According to HSE06, CdAlInO4 [Imma] has a bulk modulus of 164 GPa.
According to PBEsol, ordered Zr₅Mo₀.₅W₀.₅ [P-1] has a bulk modulus of 104 GPa.
At the r²SCAN level, ordered Mo₀.₅W₀.₅Ni₄ [P2/m] shows a bulk modulus of 212 GPa.
At the PET-OMAD-S (machine-learned potential) level, Ir2CuZn3 [P2/m] shows a bulk modulus of 187 GPa.
At the SevenNet-0 (machine-learned potential) level, BiNbZr₃ [C2/m] (remark: doubtful: it relaxed to a cell whose proportions differ from the given one's by over 8%) shows a bulk modulus of 95 GPa.
At the PET-OMAD-S (machine-learned potential) level, Au4Cu2Li2Zn [C2/m] shows a bulk modulus of 111 GPa.
According to PBEsol, ordered Hf₀.₅Ti₀.₅In₀.₅Al₀.₅ [I4/mmm] has a bulk modulus of 113 GPa.
At the SevenNet-0 (machine-learned potential) level, CaCu₃Mg₃ [P6₃/m] shows a bulk modulus of 34 GPa.
At the PET-MAD-S 1.6+D3(BJ) (machine-learned potential) level, AsPTe₃ [C2/m] shows a bulk modulus of 36 GPa.
At the PBEsol level, Sc2CrC2 [C2/m] shows a bulk modulus of 140 GPa.
At the PET-OMat-S (machine-learned potential) level, HfMn2O3 [P-62c] shows a bulk modulus of 123 GPa.
According to PBEsol, LaYSeS [R3m] has a bulk modulus of 87 GPa.